Simulation summary

Q: What does mBEEF give for a neutral C interstitial defect (C(i)) in Sc2ZrNiCu2Al3 in Amm2 (36-atom supercell)?
A: The D(E) averaged from about 0.4 eV below to about 0.4 eV above EF is 0.585 states/eV per atom.

Q: What does r2SCAN+rVV10+SOC give for the (100) surface of Hf4ZrC2N3 in C2/m (9.3 Å film)?
A: The D(E) averaged from about 0.2 eV below to about 0.2 eV above EF is 0.315 states/eV per atom.

Task: estimate the optB88-vdW result for a substitutional Ga impurity at the Al site (Ga(Al)) in A15 triniobium aluminide in Pm-3n (with 25% gallium) (remark: doubtful: the cells may differ in a second way, such as a distortion that only some of them made, so their differences needn't come from the stated change).
Answer: D(E) averaged from about 0.4 eV below to about 0.4 eV above EF 1.260 states/eV per atom

Q: What does DFT-r2SCAN give for a substitutional In impurity at the Sn site (In(Sn)) (5-fold site) in SrRh2Sn2 in Cmme (on 1 of 12 sublattice sites)?
A: The cell parameter a is 6.444 Å, the b is 6.456 Å, the c is 10.68 Å, the mean dopant–neighbour distance over the 5 closest atoms is 2.679 Å and the relative change in volume per atom is 0.228 %.

Q: What does rVV10 give for a neutral Na-site vacancy (V(Na)) in NaH3O2 in Pbca (48-atom supercell)?
A: The net μ_spin per cell is 0.999 μ_B.

Q: What does mBEEF give for hafnium disilicide in C2/c?
A: The D(E) averaged from about 0.4 eV below to about 0.4 eV above EF is 0.231 states/eV per atom.

Task: estimate the DFT-r2SCAN result for a neutral Ti-site vacancy (V(Ti)) in TiIr2Cu in P4/mmm (32-atom supercell).
Answer: average displacement of first-nearest-neighbor atoms away from the defect site -0.037 Å and maximum atomic displacement in the host lattice 0.054 Å

Task: estimate the SCAN+rVV10 result for RuPdP in F-43m.
Answer: D(E) averaged from about 0.2 eV below to about 0.2 eV above EF 0.380 states/eV per atom and mean Fermi velocity ⟨vF⟩ 7.481 10⁵ m/s

Task: estimate the WC result for the (110) surface of Cs2LuAgF6 in Fm-3m (6.4 Å film).
Answer: VBM depth below vacuum 6.18 eV

Task: estimate the DFT-PBEsol result for Pd5Sn (0 1 0) in Cmmm (slab thickness = 11.4 Å).
Answer: γ_surf 1.85 J m-2

Task: estimate the DFT-PBEsol result for a substitutional Te impurity at the Br site (Te(Br)) in NaIBr2 in P63/mmc (on 1 of 16 sublattice sites).
Answer: substitution energy E_sub 1.87 eV

Task: estimate the DFT-HSE06 result for Pt substituting for Ru in Ru2Cl5I in Amm2 (1 in 8) (remark: doubtful: it includes the strain energy of another functional's geometry).
Answer: substitution energy E_sub 0.52 eV

Q: What does DFT-r2SCAN give for a substitutional Ta impurity at the Nb site (Ta(Nb)) in 3R-niobium diselenide in R3m (with 25% tantalum) (remark: doubtful: the cells may differ in a second way, such as a distortion that only some of them made, so their differences needn't come from the stated change)?
A: The D(E) averaged from about 0.4 eV below to about 0.4 eV above EF is 0.638 states/eV per atom.

Q: What does HSE12s give for monazite-type strontium selenate (0 0 1) (slab thickness = 6.9 Å)?
A: The calculated direct gap Eg,dir is 6.340 eV.

Q: What does DFT (LDA) give for Cu3BiSe4 (0 1 0) in Pmn21 (slab thickness = 13.7 Å)?
A: The D(E) averaged from about 0.2 eV below to about 0.2 eV above EF is 0.733 states/eV per atom.

Q: What does DFT-HSE06 give for LuScO3 in Pnma?
A: The cell parameter a is 5.642 Å, the b is 7.913 Å, the c is 5.347 Å, the mass density is 7.455 g cm⁻³, the mean nearest-neighbor separation is 2.103 Å and the closest atom–atom distance is 2.064 Å.

Q: What does DFT-HSE06 give for the (10-10) surface of ZrOsAs in P-62m (11.3 Å film)?
A: The work function is 3.86 eV.

Task: estimate the r2SCAN+rVV10 result for a sheet of Mo3S2SeTe3 in Cm (1 layer).
Answer: E_form -0.53 eV/atom

Task: estimate the HISS result for the (100) surface of Ga2Al3O8 in C2/m (4.5 Å film) (remark: doubtful: it includes the strain energy of another functional's geometry).
Answer: γ_surf 1.19 J m-2

Q: What does r2SCAN+SOC give for a neutral Cu-site vacancy (V(Cu)) (5-fold site) in MgLa2Cu3Zn4 in P-4m2 (30-atom supercell) (remark: doubtful: the cells may differ in a second way, such as a distortion that only some of them made, so their differences needn't come from the stated change)?
A: The D(E) averaged from about 0.4 eV below to about 0.4 eV above EF is 0.645 states/eV per atom.

Task: estimate the PET-MAD-S 1.6 (machine-learned potential) result for ordered TiAuAl1.5Ga0.5 in Fmmm.
Answer: incompressibility 115 GPa

Task: estimate the DFT-r2SCAN result for a neutral Ba-site vacancy (V(Ba)) in BaSrBiF2 in I4mm (25-atom supercell).
Answer: D(E) averaged from about 0.4 eV below to about 0.4 eV above EF 0.178 states/eV per atom

Task: estimate the optPBE-vdW result for a substitutional Al impurity at the Ga site (Al(Ga)) (4-fold site) in Ba2Au4ZnGa3 in C222 (on 1 of 9 sublattice sites).
Answer: D(E) averaged from about 0.4 eV below to about 0.4 eV above EF 0.537 states/eV per atom

Q: What does DFT-HSE06 give for La2Ni3MnSi4 in P-4m2 (remark: doubtful)?
A: The volume per atom is 16.8 Å^3/atom.